Computed values

According to WC, Al2HfN (space group Immm, #71) (remark: doubtful: it includes the strain energy of another functional's geometry) has an enthalpy of formation of -0.71 eV per atom. According to LDA, In2BNP2 (space group Cm) (remark: doubtful: it includes the strain energy of another functional's geometry) has an enthalpy of formation of -0.23 eV per atom. At the GGA-PBEsol level, ordered Mg0.5Zn0.5S0.25Te0.75 (space group Cm, #8) shows an enthalpy of formation of -0.69 eV per atom. At the rev-vdW-DF2 level, BiTeS (space group C2/m) shows an enthalpy of formation of -0.27 eV per atom. According to r2SCAN+SOC, TiNb2C2 (space group Immm, #71) has an enthalpy of formation of -0.75 eV per atom. According to BLYP, Hf4Pd (space group I4/mmm, #139) (remark: doubtful: it includes the strain energy of another functional's geometry) has an enthalpy of formation of -0.28 eV per atom. According to LAK, Cu2HgSnS2Se2 (space group Fmm2) (remark: doubtful: it includes the strain energy of another functional's geometry) has an enthalpy of formation of -0.35 eV per atom. According to LDA, CsIrS2 (space group P-3m1) has an enthalpy of formation of -0.93 eV per atom. According to r²SCAN, Ru2Ni4Al3Ge3 (space group I4/mmm, #139) has an enthalpy of formation of -0.40 eV per atom. At the r²SCAN level, Ag5Si (space group P-62m, #189) shows an enthalpy of formation of 0.14 eV per atom. At the r²SCAN level, TiNb2Au9 (space group P-3m1, #164) shows an enthalpy of formation of 0.07 eV per atom. At the HSE level, CaZnO2 (space group R-3m, #166) shows an enthalpy of formation of -2.12 eV per atom. At the LDA level, BaCaLi2Zn2 (space group P-3m1) shows an enthalpy of formation of -0.07 eV per atom. At the r2SCAN+D3(BJ) level, Tl3Ga3S3Te2Se (space group P31m, #157) shows an enthalpy of formation of -0.34 eV per atom. At the GGA-PBEsol level, MgAl2Te4 (space group I-4) shows an enthalpy of formation of -0.53 eV per atom. At the LDA level, RbVF6 (space group R-3m, #166) shows an enthalpy of formation of -3.05 eV per atom. At the r2SCAN+SOC level, HfTaMo4 (space group Cmmm, #65) shows an enthalpy of formation of -0.15 eV per atom. At the LDA level, MgZr3N (space group Pmmm, #47) shows an enthalpy of formation of -0.98 eV per atom. At the HSE level, Al6P2AsSb3 (space group P3m1) shows an enthalpy of formation of -0.41 eV per atom. According to GGA-PBEsol, NdNi4Ag (space group F-43m) has an enthalpy of formation of -0.22 eV per atom. According to GGA-PBEsol, Ba4HfGe3O12 (space group P4/mmm) has an enthalpy of formation of -2.56 eV per atom. At the HSE level, Sr2ZnAl3 (space group Cm, #8) (remark: doubtful: it includes the strain energy of another functional's geometry) shows an enthalpy of formation of -0.27 eV per atom. At the r²SCAN level, ordered WZr0.5Ti0.5N2 (space group P3m1, #156) shows an enthalpy of formation of -0.93 eV per atom. At the r²SCAN level, MgZr3Pt2CuAl2 (space group Amm2) shows an enthalpy of formation of -0.80 eV per atom.